Relaxed structures from a DFT study of As on Ga's site at the As core of the Frank partial of vacancy type in GaAs (F-43m)

They can include metastable forms and reference structures, such as a clean host or a free molecule. Learned potentials proposed many of the starting structures, and made any amorphous part.

The defect in the dipole's cell (As309Ga307), relaxed in r2SCAN:
616
Lattice="21.3215 -21.2769 -1.8854 20.0624 21.2769 1.9412 0 0 16.0337" pbc="T T T"
Ga 26.287 -11.041 0.03
As 26.292 -8.583 0.03
Ga 28.54 -7.617 0.006
As 33.072 -7.467 0.028
Ga 7.866 -6.633 0.047
Ga 35.274 -6.272 0.048
As 21.712 -5.305 0.045
As 28.516 -5.209 0.016
Ga 24.013 -4.542 0.033
As 7.915 -4.162 0.038
Ga 30.56 -3.884 0.03
As 35.282 -3.743 0.046
Ga 10.279 -3.603 -0.02
Ga 3.349 -2.958 0.034
As 24.11 -2.108 0.026
Ga 29.551 -1.7 0.029
Ga 26.373 -1.223 0.015
As 3.492 -0.472 0.048
As 37.71 -0.358 0.049
As 19.103 -18.343 0.092
Ga 21.488 -17.579 0.096
As 21.58 -15.116 0.075
Ga 23.936 -14.337 0.064
Ga 16.945 -14.096 0.079
As 23.967 -11.874 0.051
As 17 -11.629 0.074
Ga 19.346 -10.942 0.067
Ga 12.432 -10.391 0.08
As 19.379 -8.491 0.063
As 12.448 -7.934 0.095
Ga 21.702 -7.75 0.05
Ga 14.814 -7.366 0.066
As 14.846 -4.929 0.075
Ga 17.192 -4.298 0.063
Ga 37.638 -2.856 0.054
As 17.241 -1.875 0.067
Ga 19.564 -1.164 0.053
Ga 12.627 -0.525 0.198
As 12.319 1.744 1.257
Ga 9.484 7.549 1.792
As 7.357 6.184 1.946
As 14.088 7.606 1.915
As 9.536 10.012 1.876
As 16.305 10.998 1.942
Ga 11.686 11.319 1.908
Ga 27.456 -14.291 2.042
As 27.473 -11.79 2.041
Ga 29.689 -10.631 2.013
As 29.764 -8.167 2.027
Ga 25.153 -7.767 2.036
Ga 31.896 -6.794 2.036
As 25.156 -5.316 2.033
Ga 27.416 -4.389 2.02
As 31.894 -4.283 2.034
As 4.501 -3.836 2.036
Ga 6.889 -3.166 2.041
Ga 34.058 -2.941 2.043
As 20.694 -2.013 2.044
As 27.736 -1.958 2.022
Ga 23.002 -1.248 2.033
Ga 16.054 -1.05 2.049
As 7.165 -0.652 2.036
As 34.07 -0.309 2.037
Ga 4.805 0.316 2.029
Ga 31.882 0.993 2.023
As 23.002 1.179 2.025
As 16.123 1.37 2.035
Ga 25.308 1.956 2.021
Ga 18.456 2.098 1.975
As 4.96 2.818 2.017
As 32.159 3.478 2.017
Ga 7.362 3.614 2.027
Ga 34.542 4.034 2.022
As 25.308 4.363 2.013
As 18.532 4.518 2.04
Ga 27.651 4.934 2.011
Ga 20.828 5.298 2.01
As 34.651 6.522 2.014
As 27.728 7.367 2
As 20.84 7.736 1.984
Ga 30.106 7.872 2.006
Ga 23.157 8.478 1.989
Ga 16.33 8.55 1.951
As 30.127 10.33 2
As 23.186 10.921 1.979
Ga 25.526 11.607 1.987
Ga 18.607 11.851 1.958
As 25.563 14.055 1.979
As 18.633 14.309 1.952
Ga 20.972 15.098 1.965
As 21.041 17.559 1.959
As 22.673 -18.407 2.106
Ga 17.935 -17.489 2.095
As 25.114 -15.147 2.072
As 18.06 -15.009 2.083
Ga 20.421 -14.275 2.08
As 20.478 -11.811 2.069
As 13.547 -11.327 2.073
Ga 22.814 -11.043 2.057
Ga 15.899 -10.706 2.076
As 22.843 -8.586 2.05
As 15.922 -8.254 2.078
As 8.957 -7.564 2.058
Ga 18.269 -7.609 2.065
Ga 11.307 -6.959 2.071
As 18.295 -5.171 2.062
As 11.316 -4.476 2.083
Ga 20.613 -4.449 2.05
Ga 13.723 -4.103 2.085
As 13.683 -1.702 2.115
Ga 38.95 0.453 2.052
Ga 13.939 5.208 2.158
As 11.519 4.715 2.578
As 12.658 1.485 3.646
As 10.842 6.879 3.69
Ga 12.897 8.26 3.9
As 12.893 10.695 3.917
Ga 15.131 11.756 3.945
As 15.149 14.236 3.938
As 17.501 17.592 3.947
Ga 26.275 -11.041 4.046
As 26.285 -8.582 4.043
Ga 28.518 -7.587 4.024
As 33.077 -7.479 4.038
As 28.505 -5.189 4.03
Ga 24.019 -4.546 4.04
Ga 30.561 -3.884 4.035
As 35.282 -3.744 4.045
Ga 3.351 -2.96 4.033
As 24.113 -2.112 4.037
As 17.232 -1.877 4.038
Ga 29.552 -1.701 4.011
Ga 19.556 -1.165 4.032
Ga 26.377 -1.23 4.035
As 3.497 -0.476 4.009
Ga 1.158 0.396 4
As 30.544 0.497 4.03
Ga 35.361 0.514 4.034
As 26.414 1.151 4.029
As 19.516 1.265 4.017
Ga 21.832 2.016 4.005
As 35.616 3.047 4.031
Ga 3.741 3.652 4.003
As 28.741 4.124 4.033
As 21.912 4.449 4.022
Ga 31.128 4.484 4.032
Ga 24.221 5.19 4.031
Ga 17.417 5.34 4.043
As 31.213 6.943 4.015
Ga 33.576 7.488 4.02
As 24.269 7.62 3.994
As 17.433 7.771 3.983
Ga 26.61 8.277 3.983
Ga 19.731 8.578 3.992
As 26.64 10.711 3.985
As 19.746 11.027 3.971
Ga 29.015 11.253 4.001
Ga 22.072 11.793 3.98
As 22.117 14.25 3.972
Ga 24.47 14.968 3.985
Ga 17.465 15.122 3.953
Ga 19.869 18.396 3.958
As 19.967 20.874 3.952
As 19.103 -18.343 4.104
Ga 21.489 -17.582 4.111
As 21.577 -15.118 4.088
Ga 23.933 -14.341 4.079
Ga 16.943 -14.101 4.084
As 23.961 -11.877 4.064
As 17 -11.635 4.078
Ga 19.346 -10.944 4.072
Ga 12.436 -10.386 4.063
As 19.38 -8.493 4.066
As 12.448 -7.931 4.052
Ga 21.705 -7.754 4.055
Ga 14.813 -7.365 4.09
Ga 7.851 -6.642 4.064
Ga 35.277 -6.273 4.053
As 21.716 -5.309 4.05
As 14.836 -4.927 4.105
Ga 17.182 -4.304 4.06
As 7.887 -4.171 4.071
Ga 37.638 -2.854 4.061
As 37.71 -0.357 4.053
Ga 14.989 2.123 4.06
As 8.515 2.613 4.071
As 15.147 4.508 4.112
Ga 10.254 -3.661 4.195
Ga 12.687 -0.844 4.206
Ga 8.238 0.108 4.163
Ga 10.949 3.139 4.371
As 10.327 -1.251 4.842
Ga 28.628 1.832 4.782
Ga 9.549 7.332 5.802
As 9.593 9.877 5.839
As 7.34 6.148 5.912
As 13.991 7.542 5.948
Ga 11.687 11.3 5.922
As 27.487 -11.803 6.041
Ga 29.714 -10.665 5.963
As 29.774 -8.189 6.005
Ga 25.151 -7.764 6.047
Ga 31.896 -6.792 6.037
As 25.158 -5.314 6.044
Ga 27.416 -4.383 6.038
As 31.893 -4.278 6.041
As 4.465 -3.849 6.047
As 20.663 -2.023 6.043
As 27.757 -1.955 6.033
Ga 22.976 -1.258 6.034
As 34.13 -0.341 6.046
Ga 4.659 0.338 6.04
Ga 31.94 0.871 6.033
As 22.938 1.169 6.005
Ga 25.222 1.913 6.01
Ga 18.401 2.105 6.041
As 4.935 2.821 6.013
As 32.155 3.414 6.025
Ga 7.351 3.602 6.043
Ga 34.527 4.024 6.033
As 25.345 4.342 6.015
Ga 27.675 5.062 6.016
Ga 20.809 5.29 6.029
As 34.649 6.514 6.026
As 27.711 7.46 6.007
As 20.857 7.731 5.991
Ga 30.107 7.887 6.013
Ga 16.252 8.517 5.98
Ga 23.169 8.479 5.997
As 30.132 10.341 6.008
As 23.186 10.92 5.987
As 16.284 10.978 5.96
Ga 25.529 11.583 5.996
Ga 18.592 11.841 5.972
As 25.556 14.035 5.992
As 18.627 14.303 5.962
Ga 20.968 15.094 5.972
As 21.041 17.557 5.964
As 22.683 -18.405 6.121
Ga 17.931 -17.487 6.103
As 25.131 -15.147 6.082
As 18.056 -15.006 6.093
Ga 20.416 -14.273 6.089
Ga 27.488 -14.309 6.057
As 20.475 -11.809 6.078
As 13.537 -11.31 6.081
Ga 22.81 -11.042 6.067
Ga 15.897 -10.723 6.083
As 22.842 -8.584 6.06
As 15.924 -8.278 6.083
As 8.971 -7.572 6.066
Ga 18.267 -7.618 6.068
Ga 11.357 -7.093 6.087
As 18.289 -5.181 6.06
As 11.409 -4.667 6.101
Ga 20.605 -4.457 6.051
Ga 13.749 -4.027 6.125
Ga 6.832 -3.168 6.075
Ga 34.073 -2.958 6.051
Ga 16.208 -1.036 6.082
As 6.918 -0.637 6.1
Ga 38.957 0.452 6.061
As 16.072 1.365 6.115
As 18.508 4.531 6.058
Ga 13.889 5.106 6.103
As 13.864 -1.59 6.191
As 12.085 3.493 6.462
Ga 28.628 1.831 7.252
As 10.382 -1.188 7.366
As 10.69 6.886 7.867
Ga 12.824 8.21 7.947
As 12.872 10.667 7.939
As 15.142 14.24 7.95
Ga 26.286 -11.039 8.048
As 26.292 -8.582 8.048
Ga 28.54 -7.617 8.026
As 28.516 -5.208 8.035
Ga 24.014 -4.545 8.045
Ga 30.561 -3.886 8.047
Ga 10.278 -3.616 8.003
As 24.112 -2.111 8.033
Ga 29.551 -1.701 8.045
Ga 26.375 -1.226 8.024
Ga 8.331 0.21 7.98
Ga 1.156 0.398 8.04
As 30.539 0.499 8.03
As 26.416 1.153 7.998
As 19.595 1.255 8.003
Ga 21.889 2.015 8.023
As 35.615 3.045 8.038
Ga 3.758 3.654 8.017
As 28.739 4.124 8.003
As 21.93 4.449 8.024
Ga 31.127 4.484 8.013
Ga 24.233 5.192 8.004
As 31.212 6.943 8.016
Ga 33.571 7.5 8.024
As 24.273 7.622 8.006
As 17.45 7.776 7.977
Ga 26.612 8.275 8.028
Ga 19.744 8.582 7.987
As 26.638 10.708 8.011
As 19.75 11.029 7.977
Ga 29.01 11.25 8.012
Ga 15.111 11.754 7.956
Ga 22.073 11.792 7.988
As 22.109 14.246 7.98
Ga 24.458 14.958 7.99
Ga 17.463 15.125 7.962
As 17.503 17.597 7.955
Ga 19.876 18.401 7.967
As 19.991 20.879 7.96
As 19.099 -18.342 8.11
Ga 21.484 -17.577 8.115
As 21.578 -15.114 8.093
Ga 23.935 -14.335 8.082
Ga 16.944 -14.095 8.097
As 23.966 -11.872 8.069
As 16.999 -11.628 8.093
Ga 19.345 -10.942 8.081
Ga 12.431 -10.398 8.099
As 19.378 -8.492 8.074
As 12.447 -7.944 8.116
Ga 21.702 -7.754 8.063
As 33.071 -7.461 8.052
Ga 14.817 -7.389 8.089
Ga 7.865 -6.638 8.065
Ga 35.275 -6.269 8.069
As 21.713 -5.31 8.054
As 14.854 -4.961 8.1
Ga 17.2 -4.33 8.077
As 7.914 -4.169 8.058
As 35.281 -3.741 8.066
Ga 3.35 -2.956 8.053
Ga 37.638 -2.855 8.072
As 17.259 -1.914 8.092
Ga 19.572 -1.175 8.066
Ga 12.708 -0.603 8.149
As 3.491 -0.471 8.068
As 37.709 -0.357 8.066
Ga 35.36 0.512 8.06
As 8.581 2.829 8.062
As 15.119 4.522 8.121
Ga 17.395 5.346 8.073
Ga 14.96 2.117 8.199
Ga 10.71 4.398 8.226
As 12.617 1.732 8.895
Ga 9.459 7.582 9.825
As 14.092 7.654 9.944
As 9.527 10.036 9.903
Ga 11.686 11.327 9.939
Ga 29.684 -10.624 10.044
Ga 27.413 -4.386 10.037
As 27.734 -1.955 10.037
Ga 23.013 -1.252 10.045
Ga 4.808 0.319 10.046
Ga 31.877 0.995 10.041
As 23.051 1.174 10.006
As 16.294 1.311 10.031
Ga 25.344 1.956 10.018
Ga 18.557 2.093 10.024
As 4.963 2.821 10.037
As 32.157 3.479 10.034
Ga 34.541 4.034 10.039
As 25.313 4.363 10.027
As 18.552 4.522 10.047
Ga 27.655 4.933 10.027
Ga 20.839 5.303 10.03
As 7.353 6.186 9.966
As 34.65 6.522 10.031
As 27.73 7.366 10.017
As 20.852 7.742 10.001
Ga 30.107 7.87 10.023
Ga 23.165 8.482 10.007
Ga 16.339 8.58 9.974
As 30.126 10.327 10.018
As 23.189 10.925 9.996
As 16.308 11.022 9.964
Ga 25.529 11.607 10.004
Ga 18.613 11.864 9.978
As 25.562 14.054 9.997
As 18.636 14.32 9.97
Ga 20.976 15.103 9.983
As 21.042 17.563 9.978
As 22.672 -18.407 10.122
Ga 17.933 -17.488 10.113
As 25.112 -15.146 10.089
As 18.059 -15.008 10.101
Ga 20.42 -14.272 10.098
Ga 27.453 -14.288 10.06
As 20.476 -11.808 10.086
As 27.47 -11.787 10.061
As 13.548 -11.328 10.093
Ga 22.813 -11.041 10.074
Ga 15.899 -10.705 10.1
As 22.84 -8.583 10.067
As 15.923 -8.254 10.108
As 29.761 -8.161 10.052
Ga 25.151 -7.765 10.054
As 8.962 -7.558 10.077
Ga 18.272 -7.618 10.083
Ga 11.311 -6.952 10.089
Ga 31.894 -6.789 10.059
As 25.153 -5.314 10.05
As 18.302 -5.184 10.082
As 11.33 -4.469 10.101
Ga 20.618 -4.458 10.062
As 31.892 -4.279 10.054
Ga 13.741 -4.104 10.105
As 4.505 -3.832 10.054
Ga 6.894 -3.161 10.059
Ga 34.056 -2.939 10.062
As 20.708 -2.025 10.053
As 13.721 -1.712 10.13
Ga 16.103 -1.076 10.086
As 7.169 -0.648 10.053
As 34.067 -0.308 10.055
Ga 38.948 0.454 10.07
Ga 7.372 3.607 10.05
Ga 13.998 5.263 10.146
As 11.573 4.756 10.593
As 12.806 1.512 11.405
As 10.841 6.891 11.696
Ga 12.903 8.262 11.935
As 12.895 10.697 11.949
Ga 28.513 -7.582 12.046
Ga 3.35 -2.96 12.049
Ga 29.548 -1.697 12.03
Ga 19.579 -1.175 12.045
As 3.495 -0.476 12.023
Ga 1.157 0.396 12.016
As 19.685 1.248 11.992
Ga 21.952 2.02 12.004
Ga 15.143 2.097 11.99
As 35.615 3.048 12.048
Ga 3.74 3.653 12.019
As 21.936 4.455 12.037
Ga 24.236 5.2 12.048
As 31.213 6.943 12.033
Ga 33.576 7.488 12.039
As 24.28 7.629 12.012
As 17.446 7.777 11.995
Ga 26.618 8.284 12
Ga 19.741 8.587 12.006
As 26.646 10.717 12.003
As 19.751 11.034 11.988
Ga 29.019 11.259 12.019
Ga 15.132 11.76 11.97
Ga 22.077 11.798 11.997
As 15.149 14.239 11.96
As 22.12 14.254 11.989
Ga 24.474 14.972 12.002
Ga 17.465 15.123 11.973
As 17.501 17.593 11.965
Ga 19.868 18.397 11.977
As 19.965 20.875 11.969
As 19.103 -18.343 12.12
Ga 21.489 -17.582 12.127
As 21.577 -15.117 12.105
Ga 23.932 -14.34 12.096
Ga 16.943 -14.101 12.103
As 23.958 -11.875 12.082
As 17 -11.634 12.099
Ga 26.272 -11.039 12.065
Ga 19.346 -10.943 12.093
Ga 12.44 -10.378 12.082
As 26.281 -8.579 12.062
As 19.38 -8.493 12.089
As 12.452 -7.921 12.071
Ga 21.704 -7.752 12.075
As 33.076 -7.478 12.06
Ga 14.814 -7.343 12.119
Ga 7.863 -6.624 12.081
Ga 35.276 -6.273 12.074
As 21.716 -5.307 12.071
As 28.5 -5.184 12.05
As 14.84 -4.9 12.141
Ga 24.017 -4.543 12.059
Ga 17.197 -4.313 12.085
As 7.907 -4.151 12.088
Ga 30.556 -3.881 12.054
As 35.281 -3.743 12.064
Ga 37.637 -2.854 12.079
As 24.114 -2.11 12.058
As 17.259 -1.899 12.073
Ga 26.377 -1.227 12.053
As 37.708 -0.356 12.071
As 30.541 0.5 12.05
Ga 35.359 0.515 12.052
As 26.413 1.154 12.051
As 8.565 2.616 12.075
As 28.74 4.122 12.053
As 15.187 4.493 12.089
Ga 31.127 4.484 12.051
Ga 17.443 5.346 12.05
Ga 10.275 -3.618 12.205
Ga 12.732 -0.756 12.193
Ga 8.247 0.118 12.177
Ga 11.056 3.066 12.282
As 10.363 -1.197 12.843
Ga 28.623 1.831 12.811
Ga 9.559 7.316 13.828
Ga 18.552 2.098 13.949
As 7.343 6.147 13.925
As 9.598 9.866 13.858
Ga 11.686 11.3 13.947
Ga 29.715 -10.672 13.98
As 29.774 -8.194 14.021
As 22.957 1.173 14.049
As 16.272 1.445 14.024
Ga 25.235 1.916 14.047
As 4.944 2.82 14.019
As 32.155 3.415 14.043
Ga 7.367 3.602 14.039
As 25.35 4.346 14.036
Ga 27.678 5.068 14.035
Ga 20.83 5.306 14.043
As 34.649 6.514 14.045
As 13.999 7.478 13.965
As 27.715 7.465 14.025
As 20.869 7.742 14.005
Ga 30.11 7.893 14.032
Ga 16.248 8.491 13.991
Ga 23.178 8.49 14.015
As 30.136 10.347 14.026
As 23.194 10.929 14.004
As 16.282 10.958 13.978
Ga 25.537 11.594 14.013
Ga 18.589 11.831 13.989
As 25.566 14.046 14.009
As 18.625 14.296 13.98
Ga 20.966 15.091 13.99
As 21.039 17.555 13.981
As 22.687 -18.406 14.134
Ga 17.933 -17.488 14.12
As 25.132 -15.148 14.097
As 18.057 -15.007 14.11
Ga 20.417 -14.273 14.106
Ga 27.49 -14.312 14.071
As 20.475 -11.809 14.097
As 27.486 -11.805 14.056
As 13.538 -11.306 14.098
Ga 22.81 -11.04 14.086
Ga 15.898 -10.717 14.102
As 22.84 -8.582 14.079
As 15.925 -8.27 14.104
Ga 25.149 -7.761 14.067
As 8.983 -7.555 14.082
Ga 18.269 -7.613 14.094
Ga 11.369 -7.061 14.101
Ga 31.892 -6.789 14.054
As 25.155 -5.31 14.064
As 18.291 -5.178 14.093
As 11.43 -4.627 14.112
Ga 20.607 -4.453 14.075
Ga 27.413 -4.377 14.059
As 31.891 -4.275 14.058
As 4.465 -3.851 14.063
Ga 13.759 -3.925 14.149
Ga 6.832 -3.162 14.087
Ga 34.072 -2.956 14.069
As 20.668 -2.02 14.07
As 27.753 -1.95 14.056
Ga 22.981 -1.254 14.058
Ga 16.241 -0.941 14.073
As 6.917 -0.633 14.109
As 34.129 -0.339 14.064
Ga 4.659 0.338 14.051
Ga 38.957 0.451 14.077
Ga 31.939 0.873 14.052
Ga 34.526 4.025 14.051
As 18.546 4.524 14.054
Ga 13.89 5.016 14.073
As 13.871 -1.459 14.235
As 12.125 3.366 14.426
Ga 28.623 1.834 15.284
As 10.363 -1.165 15.375
As 10.714 6.811 15.872
Ga 8.318 0.216 15.996
As 30.539 0.5 16.05
As 26.411 1.157 16.041
As 19.577 1.265 16.02
Ga 3.764 3.652 16.026
As 28.74 4.129 16.022
As 21.931 4.452 16.043
Ga 31.128 4.486 16.032
Ga 24.234 5.196 16.023
As 31.213 6.945 16.034
Ga 33.573 7.503 16.042
As 24.275 7.626 16.024
As 17.424 7.712 15.987
Ga 12.824 8.172 15.952
Ga 26.615 8.282 16.046
Ga 19.722 8.551 15.999
As 12.876 10.638 15.951
As 26.645 10.717 16.028
As 19.738 11.005 15.993
Ga 29.018 11.263 16.028
Ga 15.109 11.74 15.971
Ga 22.064 11.78 16.004
As 15.142 14.229 15.966
As 22.105 14.237 15.997
Ga 24.455 14.955 16.006
Ga 17.461 15.119 15.979
As 17.502 17.592 15.971
Ga 19.875 18.399 15.983
As 19.99 20.877 15.976
Ga 1.157 0.397 16.055
Ga 35.362 0.512 16.076
Ga 21.874 2.017 16.06
As 8.562 2.817 16.07
As 35.616 3.045 16.055
Ga 17.386 5.259 16.073
As 14.652 1.987 16.167
Ga 10.729 4.279 16.208
As 15.061 4.43 16.161
